DFT results

Crystal	System	Functional	Remark	Energy relative to AbC AbA stacking [meV per unit cell]	Interlayer spacing d (between the facing atomic planes) [Å]
parallel bilayer of H-WTe2 on HfS2 in AbC BcB stacking	sites lettered from the bottom, anions in capitals, strained to a common lattice	optB86b-vdW	not checked against measurements; rough, as the gap is nearly or fully closed; sensitive to the choice of valence shells	10.27	3.251